DFT results

[transition-state theory on rev-vdW-DF2//r²SCAN+rVV10] amorphous WO3 with 4.1 OH per nm² (a model of tungsten's native oxide), bis(ethylcyclopentadienyl)ruthenium adsorbed, 1.46 nm² cell, gas at 10 Pa (remark: not checked against measurements; one patch of a glass that a learned potential made): base-10 logarithm of the equilibrium fractional coverage of the intact adsorbate at 250 °C, without reactions = -5.6
[CCSD(T) with measured sublimation enthalpies] reaction Ru(C6H6)(chd)(g) + 5 CH3CH(CH3)OH(g) → Ru(s) + 5 CH3C(CH3)O(g) + 6 C2H4(g), chd: 1,3-cyclohexadiene: 298 K reaction enthalpy = 3.67 eV
[ωB97M-V//ωB97X-D3(BJ)] gas-phase ion-pair formation e⁻ + Ti(allyl)Cl3 → TiCl3⁻ + allyl⁺ + e⁻ (remark: not checked against measurements; far from the other functionals): 0 K thermochemical limit for the reaction = 7.47 eV
[B2GP-PLYP-D3(BJ)//ωB97X-D3(BJ)] the gas-phase dissociative electron attachment e⁻ + iPr-fmd → (CH3)2CHNCHNC(CH3)2⁻ + H, parent molecule: the neutral radical of the N,N'-diisopropylformamidinato ligand (remark: not checked against measurements): 0 K thermochemical limit for the reaction = 1.40 eV
[rev-vdW-DF2] CH3CHC* → CH2CHC* + H* on N/Ti-terminated TiN(100) (remark: this method missed its lab check): ETS − EIS, with the adsorbed reactant as initial state = 1.20 eV
[scalar-relativistic ωB97M-V] an isolated pair of neutral Pd and Pb atoms, lowest electronic state found, head-on collision, by centre-of-mass energy (remark: not checked against measurements): minimum internuclear distance at a collision energy of 300 eV = 1.014 Å, minimum internuclear distance at a collision energy of 1000 eV = 0.759 Å, minimum internuclear distance at a collision energy of 3000 eV = 0.557 Å
[CCSD(T)//ωB97X-D3(BJ)] gas-phase ligand exchange between RhCl3 and BH3 to form RhHCl2 and BH2Cl (remark: not checked against measurements; a ground state's spin is unsure; a large T1 diagnostic): ΔH of reaction at 298 K = -116.9 kJ mol⁻¹
[a collision-limit estimate on ωB97M-V//PBE0-D3(BJ)] the gas-phase reaction HfCl3(OMe) → HfCl2(OMe) + Cl (remark: not checked against measurements): log10 of an upper bound on the high-pressure rate constant in s⁻¹ at 200 °C = -38.4, log10 of an upper bound on the high-pressure rate constant in s⁻¹ at 300 °C = -28.6, log10 of an upper bound on the high-pressure rate constant in s⁻¹ at 400 °C = -21.7
[ωB97M-V//ωB97X-D3(BJ)] loss of F⁻ from SiF3(NH2) on gas-phase electron attachment to leave neutral SiF2(NH2) (remark: not checked against measurements): 0 K thermochemical limit for the reaction = 3.71 eV
[HSE06 on r²SCAN geometries] amorphous In-Zn mixed oxide with a molar In-to-Zn ratio of 1:2, O atom (bonded to 2 In and 2 Zn; 1.49 Å from the defect) at interstitial H (charge +1; as a hydroxyl; nearest metals Zn at 2.4 Å, Zn at 2.6 Å, Zn at 2.6 Å, Zn at 2.6 Å and Zn at 2.7 Å) (remark: such values missed their lab check; a learned potential made the glass; the structure isn't a minimum in HSE06): electric quadrupole coupling constant C_Q of the O-17 nucleus = 4.49 MHz
[r²SCAN+rVV10] (0001) face of beta-Si3N4 carrying 6.0 NH2 sites and 6.0 NH sites per nm², band of the scissor of NH2 bonded to Si (7 modes per cell) at the reacting site before the step N-H* + MoCl5 → N-MoCl4* + HCl, simulation cell of 1.5 nm² (remark: such values missed their lab check in r2SCAN+rVV10): ω_harm (intensity-weighted mean) = 1533 1/cm, vibrational wavenumber in the harmonic approximation with hydrogen exchanged for deuterium = 1147 1/cm
[RPBE on r²SCAN+rVV10 geometries] ferroelectric o-phase (Pca21) Hf0.5Zr0.5O2 (111) layer between two grounded Ti (0001) contacts, single-domain ordered-alloy slab with 6 cation planes, hexagonal close-packed titanium strained to match it, abrupt contacts, P = 0 for cubic fluorite (remark: the same calculation in r2SCAN+rVV10 missed its lab check; the electrode is strained by up to 7.9%; an electrode reconstructed; includes any change in the interface's bonding): change in electron barrier height on polarisation reversal (pointing away from the electrode minus towards it) = -0.11 eV
[binary-encounter-Bethe (BEB) theory on Hartree-Fock orbitals with an ωB97M-V threshold] gaseous B(NH3), name: ammineboron (remark: not checked against measurements): peak electron-impact TICS = 6.42 Å², electron impact energy at maximum σ_ion = 57 eV
[PBEsol + transition-state theory with r²SCAN vibrations] Al adatom on Al-terminated Cmmm Al2Ti(001), ideally cut slab, most stable surface termination, lattice constants b > a (remark: the same calculation in r2SCAN missed its lab check on pure metals' adatoms; this ideal face wouldn't be stable in equilibrium): log10 D of the defect itself, not weighted by its concentration, in cm²/s at 300 °C along [100] = -7.6
[PBEsol on r²SCAN geometries] Ta-site Sn in amorphous Ta4N5, site-averaged (remark: not checked against measurements; a learned potential made the glass; only 2 sites gave a value; sites were chosen for an easy hop of the host's atom): solute–vacancy binding energy for an adjacent Ta vacancy (positive = attraction) = 0.56 eV
[dielectric-dependent range-separated hybrid r²SCAN] isolated Cl adatom on an unsupported GaS monolayer (remark: such values missed their lab check): ε(+1/0) − Ev = 1.86 eV, Ec − ε(+1/0) = 2.43 eV, (+1/0) charge transition level relative to the vacuum level = -5.47 eV, ε(0/-1) − Ev = 2.54 eV, Ec − ε(0/-1) = 1.75 eV, (0/-1) charge transition level relative to the vacuum level = -4.80 eV
[r²SCAN-D4//PBE0-D3(BJ)] gas-phase reaction GeH3(SMe) → GeH2 + MeSH (remark: not checked against measurements): enthalpy change of the reaction at 298 K = 204.8 kJ mol⁻¹
[r²SCAN+rVV10] bulk solid NiCl2 in R-3m, etch reaction NiCl2(s) + 2 HBr(g) → NiBr2(g) + 2 HCl(g): ΔE_rxn per atom removed (overall reaction) = 2.30 eV
[RPBE//rev-vdW-DF2] TiSi2 in Fddd, (110) surface, outer planes as cut: Ti2/Si2/Si2/Ti2 at depths of 0.0/0.7/1.4/2.1 Å, axes: 4.8 × 8.3 × 8.5 Å (remark: not checked against measurements): surface energy per unit area (at mid-range chemical potentials) = 2.37 J m-2
[DFT-PBEsol] antipolar Pbca-ZrO2 with 6.25% of the host cations replaced by cerium, epitaxial constraint: polar phase (111), biaxial strain -3%, orientation of lowest energy for this phase, 1 SQS, Zr30Ce2O64 (remark: not checked against measurements): pseudocubic short-axis length = 5.008 Å, median of the three pseudocubic lattice parameters = 5.044 Å, max(apc, bpc, cpc) = 5.203 Å
[LAK on r²SCAN geometries] amorphous multicomponent oxide with In, Ga and Zn cations in a mole ratio of 1:3:6, Ga atom (bonded to 4 O; 3.85 Å from the defect) at an O vacancy holding one H (charge -1; as H on metal; the missing O was bonded to 2 In, 1 Ga and 1 Zn; nearest metals In at 2.0 Å, Zn at 2.0 Å, Ga at 2.5 Å, In at 2.6 Å and Zn at 3.1 Å) (remark: such values missed their lab check; a learned potential made the glass; the structure isn't a minimum in HSE06; metals trap two of the electrons, and in HSE06 such forms are almost never as stable as charge +1; includes a lasting rearrangement of the glass): ⁷¹Ga quadrupole coupling constant (C_Q) = 17.2 MHz
[LAK on r²SCAN geometries] amorphous In-Ga-Zn oxide (In:Ga:Zn = 4:2:3), In atom (neighbours O at 2.08, 2.15, 2.16, 2.22 and 2.25 Å; nearest metal In at 3.00 Å; 2.14 Å from the defect) at an O vacancy (charge +1; the missing O was bonded to 3 In; nearest metals In at 2.1 Å, In at 2.1 Å, In at 2.5 Å, Zn at 2.9 Å and In at 3.3 Å) (remark: a learned potential made the glass; it may ionize in a larger cell; this form is never the stable one in HSE06): Ns↑ − Ns↓ in the atom's PAW sphere = 0.035 electrons, np↑ − np↓ within the atomic PAW sphere = 0.035 electrons, d component of the site-projected spin magnetisation (PAW sphere) = 0.009 electrons
[DFT-PBEsol] wurtzite BeO with Zn on 16.7% of the cation sites, stress-free, one quasi-random Be40Zn8O48 cell, single domain (remark: not checked against measurements): piezoelectric charge coefficient (d33) = 1.9 pm/V, piezoelectric charge coefficient (d31) = -1.0 pm/V, piezoelectric charge coefficient (d15) = -1.5 pm/V, d33,f (clamped film, along c) = 1.33 pm/V
[DFT-r2SCAN] amorphous multicomponent oxide with In, Ga and Zn cations in a mole ratio of 1:1:2, O atom (bonded to 1 In and 3 Zn; 3.44 Å from the defect) at an O vacancy (charge +2; the missing O was bonded to 1 In, 1 Ga and 2 Zn; nearest metals Zn at 2.4 Å, Zn at 2.4 Å, Ga at 2.6 Å, Zn at 3.3 Å and Ga at 3.4 Å) (remark: such values missed their lab check; a learned potential made the glass; includes a lasting rearrangement of the glass): electric quadrupole coupling constant C_Q of the O-17 nucleus = -2.86 MHz, EFG asymmetry parameter η = 0.81